1. rhombohedral CuAlTi2O6 (R3), biaxially strained by -1.5% in the (0001) plane: AM05+U (remark: doubtful) average electron effective mass 3.73 m_0
2. rhombohedral ordered Ge0.5Si2.5N4 (R-3m): GFN1-xTB (tight binding) average electron effective mass 0.38 m_0
3. orthorhombic SnCdO2 (Cmc21): rev-vdW-DF2 average electron effective mass 0.24 m_0
4. SnGe3Te4 (Cm), +1.2% biaxial strain in the (001) plane: SCAN average electron effective mass 0.17 m_0
5. orthorhombic CuHgSBr (Pmma), biaxially strained by +3% in the (100) plane: DFT (PBE) average electron effective mass 0.31 m_0
6. cubic InB3N4 (P-43m): revPBE average electron effective mass 0.86 m_0
7. hexagonal BiNbC2 (P63mc), 0.5 GPa: DFT-LDA (remark: doubtful: the gap is so narrow that the bands may be inverted) average electron effective mass 0.45 m_0
8. Sc2Ge2S5, nanosheet: DFT (PBEsol) average electron effective mass 0.24 m_0
9. trigonal PbSb2O6 (lead metaantimonate) (P-31m), +2.4% biaxial strain parallel to (10-10), zero out-of-plane strain: r2SCAN meta-GGA average electron effective mass 0.40 m_0
10. rhombohedral ordered In0.2Ga0.2Al0.6N (R3m), biaxially strained by -1% in the (0001) plane: r2SCAN meta-GGA average electron effective mass 0.26 m_0
11. α-quartz SiO2 (P3221), -1.2% biaxial strain in the (0001) plane: DFT (PBEsol) average electron effective mass 0.49 m_0; vs measured: SiO2 (amorphous): electron mass = 0.5 m_e (film, tunnelling effective mass, thermally grown thin oxide, Fowler-Nordheim tunnelling)
12. tetragonal HfO2 (hafnium dioxide) (P42/nmc): PBE+U average electron effective mass 0.86 m_0
13. Ba2BiTaO6 (R-3), +1% biaxial strain in the (0001) plane: DFT-LDA average electron effective mass 0.47 m_0
14. orthorhombic MgZnGeO4 (Imma): DFT (PBEsol) average electron effective mass 0.30 m_0
15. cubic BaTiO3 (Pm-3m), -1.5% biaxial strain in the (001) plane: r2SCAN meta-GGA average electron effective mass 0.60 m_0; vs measured: unstrained BaTiO3 (phase not stated): electron mass = 10 m_e (smallest effective mass, slightly oxygen-deficient)
16. orthorhombic AgGaSeS (I212121), biaxially strained by -3% in the (001) plane: GLLB-SC average electron effective mass 0.14 m_0
17. orthorhombic ordered Ge0.25Si0.75 (Pmn21), biaxially strained by -0.75% in the (001) plane: GFN1-xTB (tight binding) average electron effective mass 0.32 m_0
18. tetragonal Ca2ZrSnO6 (P4/mmm): AM05 average electron effective mass 0.36 m_0
19. tetragonal GeZrSi2O8 (I-4m2): DFT-LDA average electron effective mass 0.37 m_0
20. tetragonal LaYSc2O6 (I-42m), biaxially strained by +1.5% in the (110) plane: DFT (PBEsol) average electron effective mass 1.01 m_0
21. rock-salt zinc(II) oxide: WC average electron effective mass 0.18 m_0; vs measured: ZnO (P63mc): electron mass = 0.26 m_e (average over directions if wurtzite)
22. tetragonal NaBiTi2O6 (NBT) (I-42m): DFT (PBEsol) (remark: doubtful) average electron effective mass 0.89 m_0
23. 15R-SiC (R3m): BLYP average electron effective mass 0.37 m_0; vs measured: electron mass = 1 m_e (15R)
24. orthorhombic ordered Ba0.5Sr0.5PbO3 (Imm2), sheared by +1.5% between the [100] and [010] axes: WC average electron effective mass 0.44 m_0